Calculated properties

- PtRh₂Y₅ [Fmmm], neutral rhodium monovacancy, supercell of 32 atoms: DFT-r2SCAN average outward relaxation of the first-neighbor shell around the defect -0.006 Å, maximum host-atom displacement 0.318 Å
- CN₄Ti₈ [R3̄m], neutral titanium monovacancy (3-fold site), supercell of 26 atoms: DFT-r2SCAN average outward relaxation of the first-neighbor shell around the defect 0.081 Å, maximum host-atom displacement 0.123 Å
- CN₄Nb₃V₂ [P3m1], neutral niobium-on-vanadium antisite (next to 3 C and 3 N), supercell of 40 atoms: DFT-r2SCAN average outward relaxation of the first-neighbor shell around the defect 0.050 Å, maximum host-atom displacement 0.058 Å
- Al₁₁RuY [P1̄], neutral aluminum monovacancy (next to 9 Al, 1 Ru and 2 Y), supercell of 26 atoms: DFT-r2SCAN average outward relaxation of the first-neighbor shell around the defect -0.046 Å, maximum host-atom displacement 0.316 Å
- RuCuAl3 [I4mm], neutral Cu vacancy, 25-atom cell: DFT-r2SCAN average outward relaxation of the first-neighbor shell around the defect -0.043 Å, maximum host-atom displacement 0.152 Å
- AtCl₅La₂ [Pm], neutral chlorine monovacancy (site 1 of 5), supercell of 32 atoms: DFT-r2SCAN average outward relaxation of the first-neighbor shell around the defect -0.038 Å, maximum host-atom displacement 0.212 Å
- InMg₄Pd₃ [P4/mmm], neutral indium-on-palladium antisite (site 1 of 3), supercell of 32 atoms: DFT-r2SCAN average outward relaxation of the first-neighbor shell around the defect 0.139 Å, maximum host-atom displacement 0.139 Å
- ordered Sr₀.₂Ca₀.₈S [C2/m], neutral calcium monovacancy (site 2 of 2), supercell of 30 atoms: DFT-r2SCAN average outward relaxation of the first-neighbor shell around the defect 0.116 Å, maximum host-atom displacement 0.152 Å
- Cd₅Se₆Zn [P3m1], neutral selenium monovacancy (site 5 of 6), supercell of 36 atoms: DFT-r2SCAN average outward relaxation of the first-neighbor shell around the defect -0.367 Å, maximum host-atom displacement 0.589 Å
- ordered Sc₃SiTe₁.₅Se₀.₅ [P1̄], neutral scandium-on-silicon antisite, supercell of 36 atoms: DFT-r2SCAN (remark: doubtful: the cell, or its vacuum, may be too small for this result) average outward relaxation of the first-neighbor shell around the defect 0.200 Å, maximum host-atom displacement 1.001 Å
- Al₅Co [I4/mcm], neutral aluminum-on-cobalt antisite, supercell of 24 atoms: DFT-r2SCAN average outward relaxation of the first-neighbor shell around the defect 0.128 Å, maximum host-atom displacement 0.135 Å
- In₉MgY₂ [P4/mmm], neutral yttrium-on-indium antisite (site 1 of 4), supercell of 24 atoms: DFT-r2SCAN average outward relaxation of the first-neighbor shell around the defect 0.001 Å, maximum host-atom displacement 0.089 Å
- Au₄Ca₃Sn [R3̄m], neutral calcium monovacancy (8-fold site), supercell of 32 atoms: DFT-r2SCAN average outward relaxation of the first-neighbor shell around the defect 0.112 Å, maximum host-atom displacement 0.244 Å
- NbWS2Se2 [Cm], neutral S vacancy (site 4 of 4), 24-atom cell: r²SCAN+D3(BJ) average outward relaxation of the first-neighbor shell around the defect 0.000 Å, maximum host-atom displacement 0.063 Å
- ordered Hf₀.₅Zr₀.₅NbS₄ [C2/m], neutral zirconium-on-niobium antisite, supercell of 24 atoms: r²SCAN+D3(BJ) average outward relaxation of the first-neighbor shell around the defect 0.051 Å, maximum host-atom displacement 0.054 Å
- Mo2V2S3Te5 [P3m1], neutral Te vacancy (site 5 of 5), 36-atom cell: r²SCAN+rVV10 average outward relaxation of the first-neighbor shell around the defect 0.265 Å, maximum host-atom displacement 1.131 Å
- BrTe₂Tl₅ [I4/mcm], neutral thallium monovacancy (6-fold site), supercell of 32 atoms: DFT-r2SCAN average outward relaxation of the first-neighbor shell around the defect 0.012 Å, maximum host-atom displacement 0.233 Å
- UFeGa5 [P4/mmm], neutral Ga-on-Fe antisite, 28-atom cell: DFT-PBEsol average outward relaxation of the first-neighbor shell around the defect 0.118 Å, maximum host-atom displacement 0.118 Å
- ordered PbS₀.₇₅Se₀.₂₅ [P1̄], neutral selenium monovacancy, supercell of 32 atoms: DFT-r2SCAN average outward relaxation of the first-neighbor shell around the defect -0.103 Å, maximum host-atom displacement 0.135 Å
- Fe₃MnNi₄ [P2/m], neutral nickel monovacancy (next to 4 Fe, 4 Mn and 4 Ni), supercell of 32 atoms: DFT-r2SCAN average outward relaxation of the first-neighbor shell around the defect -0.029 Å, maximum host-atom displacement 0.099 Å
- MgO₃Zn₂ [Pmn2₁], neutral magnesium-on-zinc antisite (site 2 of 2), supercell of 48 atoms: DFT-r2SCAN average outward relaxation of the first-neighbor shell around the defect -0.011 Å, maximum host-atom displacement 0.028 Å
- ordered Sn₀.₁₂₅Ge₀.₆₂₅Si₀.₂₅ [Pm], neutral germanium-on-tin antisite, supercell of 32 atoms: DFT-r2SCAN average outward relaxation of the first-neighbor shell around the defect -0.138 Å, maximum host-atom displacement 0.140 Å
- ordered Ta₀.₅Nb₀.₅As₁.₂₅P₀.₇₅ [Cm], neutral arsenic monovacancy (next to 2 Nb, 3 P and 1 Ta), supercell of 36 atoms: DFT-r2SCAN average outward relaxation of the first-neighbor shell around the defect 0.015 Å, maximum host-atom displacement 0.195 Å
- Mg₂ScZn [F4̄3m], neutral magnesium monovacancy (next to 4 Mg and 4 Sc), supercell of 32 atoms: DFT-r2SCAN average outward relaxation of the first-neighbor shell around the defect -0.233 Å, maximum host-atom displacement 0.542 Å